Calculated properties

## monoclinic HfO₂ (P2₁/c), Liᵢ, charge 0, spin 1/2, about C1 symmetry, nucleus: Hf with 7 O at 2.07 to 2.25 Å, 3.22 Å from the atom with the most spin
PBEsol on HSE06 geometries results
remark: hardly checked against measurements for such a metal; this charge is never the stable one; the orbital term is left out, and may be large; the isotropic part lacks core polarization
isotropic component of the ¹⁷⁷Hf hyperfine tensor: -10.1 MHz
¹⁷⁷Hf anisotropic hyperfine parameter b (A∥ = a + 2b): 5.34 MHz

## HfO₄Zr (Pc), C(O), polar orthorhombic phase, Hf and Zr in alternate (001) planes, charge +1, spin 1/2, on the O site with 2 Hf and 2 Zr at a mean 2.19 Å, about C1 symmetry, nucleus: Hf with 6 O at 2.06 to 2.25 Å and 1 C at 2.36 Å, 2.36 Å from the atom with the most spin
DFT-HSE06 results
remark: this charge is never the stable one; the isotropic part lacks core polarization
isotropic component of the ¹⁷⁷Hf hyperfine tensor: 76.3 MHz
¹⁷⁷Hf anisotropic hyperfine parameter b (A∥ = a + 2b): 7.64 MHz